Relaxed structures from a DFT study of the etch step *Hf + *OH + HCl(g) + H2O(g) → *Hf-Cl + H2O(g) + H2O(g) (HCl turning OH into H2O, with H2O as the proton's relay) on hydroxylated monoclinic HfO2(-111), with 2.3 terminal OH and 2.3 bridging OH per nm²

They can include metastable forms and reference structures, such as a clean host or a free molecule. Learned potentials proposed many of the starting structures, and made any amorphous part.

A slab (ClH11Hf36O77), relaxed in r2SCAN+rVV10 with the first 45 atoms held:
125
Lattice="11.8704 0 0 -4.9449 11.0328 0 0 0 27.5" pbc="T T F"
H 5.751 0.775 6.004
H 0.148 4.439 6
H 6.411 8.122 6.001
O 6.536 0.742 6.556
O 0.933 4.409 6.553
O 7.196 8.091 6.554
H 7.313 2.317 6.789
H 1.708 5.995 6.787
H -3.897 9.674 6.787
O 7.827 3.063 7.194
O 2.221 6.74 7.193
O -3.384 10.418 7.194
O 10.59 0.437 7.717
O 4.985 4.115 7.717
O -0.62 7.793 7.717
O 4.18 0.523 7.891
O -1.425 4.201 7.891
O 4.84 7.878 7.891
O 1.743 1.992 8.309
Hf 9.5 2.307 8.263
O 8.008 5.67 8.308
Hf 3.895 5.984 8.263
O 2.403 9.348 8.307
Hf -1.71 9.662 8.263
Hf 6.26 0.164 8.485
O 8.253 0.694 8.528
Hf 3.756 2.563 8.468
Hf 0.655 3.841 8.484
O 2.648 4.372 8.528
Hf -1.849 6.241 8.467
Hf 6.92 7.519 8.484
O -2.957 8.05 8.527
Hf 4.416 9.918 8.467
Hf 0.508 0.409 8.787
Hf 6.774 4.087 8.787
Hf 1.168 7.764 8.787
O 5.817 2.115 9.188
O 0.213 5.793 9.187
O 6.478 9.47 9.187
O -0.555 2.245 9.378
O 5.71 5.923 9.378
O 0.105 9.6 9.378
O 8.502 3.201 9.728
O 2.897 6.879 9.728
O -2.708 10.556 9.728
O 3.7 2.769 10.434
O -1.906 6.45 10.436
O 4.361 10.12 10.435
O 6.614 0.146 10.786
O 1.007 3.828 10.785
O 7.277 7.509 10.794
O 0.206 0.296 10.941
O 6.471 3.978 10.939
O 0.863 7.655 10.939
Hf 5.492 1.978 11.297
Hf -0.115 5.655 11.297
Hf 6.15 9.333 11.298
Hf -0.267 2.278 11.546
Hf 5.998 5.955 11.549
Hf 0.392 9.632 11.549
O 4.224 0.414 11.609
O -1.382 4.09 11.609
O 4.886 7.767 11.616
O 9.628 1.677 11.681
O 4.023 5.361 11.679
O -1.587 9.037 11.684
Hf -2.695 10.856 11.749
Hf 8.513 3.491 11.752
Hf 2.905 7.173 11.753
Hf 8.36 0.115 11.988
Hf 2.755 3.799 11.984
Hf -2.848 7.47 11.995
O 1.771 1.799 12.349
O 8.038 5.469 12.356
O 2.43 9.147 12.356
O 7.238 1.948 12.501
O 1.63 5.631 12.501
O -3.971 9.31 12.526
O 4.55 3.006 12.845
O -1.065 6.676 12.854
O 5.206 10.347 12.851
O -0.274 2.554 13.572
O 5.991 6.216 13.581
O 0.391 9.908 13.576
O 8.806 3.519 13.92
O 3.201 7.202 13.923
O -2.402 10.894 13.916
O 2.426 3.663 14.079
O -3.2 7.333 14.103
O 3.087 11.011 14.085
Hf 1.475 1.695 14.507
Hf 7.742 5.346 14.508
Hf 2.13 9.036 14.513
O 5.598 1.389 14.737
O -0.009 5.068 14.747
Hf 7.593 1.921 14.808
Hf 4.496 3.213 14.809
Hf 1.984 5.605 14.81
Hf -1.116 6.887 14.819
O 6.278 8.74 14.765
Hf -3.603 9.307 14.77
Hf 5.158 10.564 14.815
O 0.24 0.104 14.938
Hf -1.256 3.466 15.042
O 6.509 3.764 14.993
Hf 5.006 7.147 15.038
O 0.901 7.451 14.999
Hf -0.595 10.827 15.044
O -1.552 8.915 15.328
O 9.67 1.561 15.4
O 4.06 5.246 15.399
O 3.268 1.668 15.566
O -2.346 5.331 15.574
O 3.928 9.013 15.568
O 0.421 2.708 16.096
O 6.661 6.335 16.11
O 1.077 10.064 16.099
H 0.935 3.453 16.508
H 1.59 10.809 16.511
H 7.163 6.977 16.646
O 7.306 1.333 16.73
O 1.702 5.008 16.73
Cl -3.872 9.003 17.225
H 8.079 1.298 17.3
H 2.476 4.976 17.298

A slab (ClH11Hf36O77), relaxed in r2SCAN+rVV10 with the first 45 atoms held:
125
Lattice="11.8704 0 0 -4.9449 11.0328 0 0 0 25" pbc="T T F"
H 5.751 0.775 6.004
H 0.148 4.439 6
H 6.411 8.122 6.001
O 6.536 0.742 6.556
O 0.933 4.409 6.553
O 7.196 8.091 6.554
H 7.313 2.317 6.789
H 1.708 5.995 6.787
H -3.897 9.674 6.787
O 7.827 3.063 7.194
O 2.221 6.74 7.193
O -3.384 10.418 7.194
O 10.59 0.437 7.717
O 4.985 4.115 7.717
O -0.62 7.793 7.717
O 4.18 0.523 7.891
O -1.425 4.201 7.891
O 4.84 7.878 7.891
O 1.743 1.992 8.309
Hf 9.5 2.307 8.263
O 8.008 5.67 8.308
Hf 3.895 5.984 8.263
O 2.403 9.348 8.307
Hf -1.71 9.662 8.263
Hf 6.26 0.164 8.485
O 8.253 0.694 8.528
Hf 3.756 2.563 8.468
Hf 0.655 3.841 8.484
O 2.648 4.372 8.528
Hf -1.849 6.241 8.467
Hf 6.92 7.519 8.484
O -2.957 8.05 8.527
Hf 4.416 9.918 8.467
Hf 0.508 0.409 8.787
Hf 6.774 4.087 8.787
Hf 1.168 7.764 8.787
O 5.817 2.115 9.188
O 0.213 5.793 9.187
O 6.478 9.47 9.187
O -0.555 2.245 9.378
O 5.71 5.923 9.378
O 0.105 9.6 9.378
O 8.502 3.201 9.729
O 2.897 6.879 9.728
O -2.708 10.556 9.728
O 3.7 2.769 10.434
O -1.906 6.45 10.436
O 4.361 10.12 10.435
O 6.614 0.146 10.786
O 1.007 3.828 10.785
O 7.277 7.509 10.794
O 0.206 0.296 10.941
O 6.471 3.978 10.939
O 0.863 7.655 10.939
Hf 5.492 1.978 11.297
Hf -0.115 5.655 11.297
Hf 6.15 9.333 11.298
Hf -0.267 2.278 11.546
Hf 5.998 5.955 11.549
Hf 0.392 9.632 11.549
O 4.224 0.414 11.609
O -1.382 4.09 11.609
O 4.886 7.767 11.616
O 9.628 1.677 11.681
O 4.023 5.361 11.679
O -1.587 9.037 11.684
Hf -2.695 10.856 11.749
Hf 8.513 3.491 11.752
Hf 2.905 7.173 11.753
Hf 8.36 0.115 11.988
Hf 2.755 3.799 11.984
Hf -2.848 7.47 11.995
O 1.771 1.799 12.349
O 8.038 5.469 12.356
O 2.43 9.147 12.356
O 7.238 1.948 12.501
O 1.63 5.631 12.501
O -3.971 9.31 12.526
O 4.55 3.006 12.845
O -1.065 6.676 12.854
O 5.206 10.347 12.851
O -0.274 2.554 13.572
O 5.991 6.216 13.581
O 0.391 9.908 13.576
O 8.806 3.519 13.92
O 3.201 7.202 13.923
O -2.402 10.894 13.916
O 2.426 3.663 14.079
O -3.2 7.333 14.103
O 3.087 11.011 14.085
Hf 1.475 1.695 14.507
Hf 7.742 5.346 14.508
Hf 2.13 9.036 14.513
O 5.598 1.389 14.737
O -0.009 5.068 14.747
Hf 7.593 1.921 14.808
Hf 4.496 3.213 14.809
Hf 1.984 5.605 14.811
Hf -1.116 6.887 14.819
O 6.278 8.74 14.765
Hf -3.603 9.307 14.77
Hf 5.158 10.564 14.815
O 0.24 0.104 14.938
Hf -1.256 3.466 15.042
O 6.509 3.764 14.993
Hf 5.006 7.147 15.038
O 0.901 7.451 14.999
Hf -0.595 10.827 15.044
O -1.552 8.915 15.328
O 9.67 1.561 15.4
O 4.06 5.246 15.399
O 3.268 1.668 15.566
O -2.346 5.331 15.574
O 3.928 9.013 15.568
O 0.421 2.708 16.096
O 6.661 6.335 16.11
O 1.077 10.064 16.099
H 0.935 3.453 16.508
H 1.59 10.809 16.511
H 7.163 6.977 16.646
O 7.306 1.333 16.73
O 1.702 5.008 16.73
Cl -3.872 9.003 17.225
H 8.079 1.299 17.3
H 2.476 4.976 17.298
